Simulation summary

Task: estimate the r2SCAN meta-GGA result for Fe2Co5NiPd4 (Cm) (remark: doubtful: it includes the strain energy of another functional's geometry).
Answer: energy of mixing from Fe2Co5Ni5 and Fe2Co5Pd5 in the C2/m structure 14.31 meV/atom